Compound, Space group, System, Theory, Remark, Result
monolayer WS2 on CuZn(110), -, -, r2SCAN+rVV10 with HSE06 band edges, "this method failed a lab check: a barrier's change between two contacts, against spectra", electron barrier 0.533 eV; hole barrier 1.53 eV
ScS(100)/AlSb(110), -, -, r2SCAN+rVV10, -, shortest distance across 2.91 Å; interface dipole -1.87 eV
DyCl3(010)/InGaZnO4(11-20), -, -, r2SCAN+rVV10, -, work of separation 0.279 J/m²; shortest distance across 2.78 Å; interface dipole -0.337 eV
P-3m1 CaZn2As2(10-11) on P21/c HfO2(10-1), -, -, r2SCAN+rVV10 with HSE06 band edges, -, valence offset (film less substrate) 3.96 eV; conduction offset (film less substrate) -0.487 eV
Er(0001)/Lu(0001), -, -, r2SCAN+rVV10, -, work of separation 2.81 J/m²; shortest distance across 3.42 Å; contact potential -0.111 eV
Hf–a-HfO2 interface, -, -, r2SCAN with HSE06 band edges, a learned potential made the glass; doubtful, hole barrier 4.42 eV
Pt3Cu–a-Al2O3 interface, -, -, DFT-r2SCAN, a learned potential made the glass, work function of the parted electrode 5.00 eV; unrelaxed work of separation 1.36 J/m²
Ti9C4, P31m, compare: mixture, DFT (LDA), -, volume in LDA 12.81 Å³ per atom; formation energy in LDA -0.594 eV per atom; largest moment on an atom in LDA 0.00 μB
a-AlO1.09N0.27/4H-SiC stack, -, -, r2SCAN with hybrid band edges, a learned potential made the glass, hole barrier 2.19 eV
film of KF(100) on SrO(100), -, -, r2SCAN+rVV10 with HSE06 band edges, -, valence offset (film less substrate) -3.92 eV; conduction offset (film less substrate) -0.298 eV
YOs4Ge2, P4_2/mnm, -, DFT-PBEsol, -, energy of formation -0.24 eV/atom
"LaPb3(110) on a Ge(110) substrate, fit 2", -, -, r2SCAN+rVV10 with HSE06 band edges, this method failed a lab check: a barrier's change between two metals on one substrate, electron barrier 0.734 eV; hole barrier -0.0633 eV
"K2SiF6(111)/CaPtF6(11-20), fit 2", -, -, r2SCAN+rVV10, -, work of separation 0.359 J/m²; shortest distance across 2.29 Å; interface dipole -1.22 eV
P-3m1 HfTe2(0001) on R-3c Ga2O3(0001), -, -, r2SCAN+rVV10, this method failed a lab check: work of separation, work of separation 0.435 J/m²
TiN(100)/Bi4Ge3O12(110), -, -, r2SCAN+rVV10, -, shortest distance across 1.84 Å; interface dipole -1.72 eV
MgTi3N, Pm-3m, (111) surface plane, DFT-r2SCAN, -, surface energy 2.16 J/m2
W(110) in contact with scheelite-structured CaWO4(001), -, -, r2SCAN+rVV10, this method failed a lab check: a work of adhesion's change between two substrates, work of separation 1.53 J/m²; work of adhesion (at most twice the metal's surface energy) 1.53 J/m²; contact angle 128 degrees
WC(10-10)/Mo2B(211), -, -, r2SCAN+rVV10, -, work of separation 5.31 J/m²; shortest distance across 1.60 Å; contact potential 0.640 eV
Zn2GaTaN4, Pmn21, -, DFT-r2SCAN, -, bulk modulus 172 GPa
MgO(100)/cubic ZnS(110), -, -, r2SCAN+rVV10, -, work of separation 0.341 J/m²; shortest distance across 2.79 Å; interface dipole -0.293 eV
CoLa–a-HfO2 interface, -, -, r2SCAN with HSE06 band edges, a learned potential made the glass; doubtful, hole barrier 4.56 eV
film of ZnF2(100) on AlAs(110), -, -, r2SCAN+rVV10 with HSE06 band edges, -, valence offset (film less substrate) -5.14 eV; conduction offset (film less substrate) -0.969 eV
Fm-3m ZrO2(110) on P63/mmc Mg3BN3(10-10), -, -, r2SCAN+rVV10, -, work of separation 1.88 J/m²; shortest distance across 1.98 Å; interface dipole 0.741 eV
"Zn0.5Cd0.5Te/MgSe0.625Te0.375 interface, coherently strained to (110)-oriented GaSb", -, -, HSE06+SOC, -, electron barrier from the first layer into the second 0.160 eV; hole barrier from the first layer into the second 1.14 eV; computed first layer's gap 1.54 eV; computed second layer's gap 2.84 eV